Computed values

| Formula | Symmetry | Method | Formation energy [eV per atom] |
|---|---|---|---|
| BaAlC<sub>3</sub> | #191 | r2SCAN+rVV10 | -0.20 |
| Rb<sub>2</sub>FeTe<sub>2</sub> | #72 | r2SCAN | -0.85 |
| YMnAl | #74 | r2SCAN | -0.38 |
| TlMnO(OH)<sub>3</sub> | #5 | r2SCAN+U+rVV10 | -1.25 |